Simulation summary

VPtNi (Pmmm)
functional: MACE-MPA-0 (machine-learned potential)
remark: without LO-TO splitting
highest-frequency Γ mode without LO–TO splitting: 241 1/cm

Bi2Sb2S3Te3 (Cm)
functional: HSE06@PBE
calculated bandgap: 0.38 eV